Compound, Case, Functional, Remark, Result
substitutional B_Si near the interface of SiO2 with an Si(001) substrate, "in the silicon, 0.6 Å away from interface 1", r²SCAN, one site in one model; the same calculation in HSE06 missed its lab check, "trap energy ET − EV for the 0/-1 transition, referenced to the Si valence band 0.40 eV"
Au on Si's site near the interface of Si4O5N2 on Si(001), 3.4 Å into the Si from interface 1, HISS, one site in one model, "trap energy ET − EV for the +1/0 transition, referenced to the Si valence band 0.20 eV; trap energy ET − EV for the 0/-1 transition, referenced to the Si valence band 0.70 eV"
N vacancy with added Cl near the Si2N2O/Si(001) interface, "in the silicon, 0.2 Å away from interface 1", HISS, one site in one model; the same calculation in HSE06 missed its lab check, "trap energy ET − EV for the +2/+1 transition, referenced to the Si valence band 0.43 eV; trap energy ET − EV for the +1/0 transition, referenced to the Si valence band 1.00 eV"
substitutional N on the Si site with added H near the HfO2/Si(001) interface, "interface 2 (lower Si(001) face in contact with HfO2), 8.2 Å into the Si", HSE, one site in one model; one charge is only metastable; this method missed its lab check, "trap energy ET − EV for the +2/+1 transition, referenced to the Si valence band -0.30 eV"
vacant Si site near the interface between a pseudomorphic Si0.5Ge0.5 layer and its Si(001) substrate, "2.1 Å from interface 1 on the Si0.5Ge0.5 side, at a site with 1 Ge and 3 Si nearest neighbours", HSE, one site in one model; this method missed its lab check, "trap energy ET − EV for the -1/-2 transition, referenced to the Si valence band 1.17 eV; trap depth below the Si conduction band, -1/-2 transition -0.05 eV"
nitrogen vacancy near the Si3N4/Si(111) interface, "distance to interface 1 = 1.2 Å, in a-Si3N4, Si coordination number 3", HISS, one site in one model; a metastable level in HSE06; the same calculation in HSE06 missed its lab check, "trap energy ET − EV for the 0/-1 transition, referenced to the Si valence band 0.26 eV"
interstitial O near the interfaces of Hf0.5Zr0.5O2 over SiO2 on Si(001), "1.5 Å into the amorphous SiO2 from interface 2, the first interface of SiO2 with Hf0.5Zr0.5O2, bonded to 1 O + 1 Si at charge 0, bonded to 2 Si at charge -2", HISS, one site in one model; one charge is only metastable; the defect moves or rebonds away from this site; not converged with the cell's size; its depth differs with its charge; the same calculation in HSE06 missed its lab check, "trap energy ET − EV for the -1/-2 transition, referenced to the Si valence band -1.00 eV"
"dangling bond on a Si atom back-bonded to three Si atoms, with O added, near the interface between HfSiO4 and Si(001)", "interface 2 (lower Si(001) face in contact with HfSiO4), 0.6 Å into the Si", TASK, one site in one model; one charge is only metastable; a lower structure may be missing; the passivant also bonds to other atoms; the defect moves or rebonds away from this site; includes a wider rearrangement of the stack; its rebonding leaves an atom further out short of a bond; the same calculation in HSE06 missed its lab check, "trap energy ET − EV for the +1/-1 transition, referenced to the Si valence band -0.55 eV"
V_O near an interface of Al2O3/SiO2/Si(001), "lower Si(001)/a-SiO2 interface (interface 4), 1.4 Å into the a-SiO2, site bonded to 2 Si", TASK, one site in one model; one charge is only metastable; includes a wider rearrangement of the stack; the same calculation in HSE06 missed its lab check, "trap energy ET − EV for the +2/0 transition, referenced to the Si valence band -0.65 eV"
Si vacancy defect near the (001) Si/Al2O3 interface, "4.6 Å into the Si from interface 2, the lower (001) face of Si against Al2O3, at a site bonded to 4 Si", HISS, one site in one model; one charge is only metastable; a nearby site is lower; a lower state of another sort isn't counted; not converged with the cell's size; the same calculation in HSE06 missed its lab check, "trap energy ET − EV for the -2/-3 transition, referenced to the Si valence band 1.85 eV"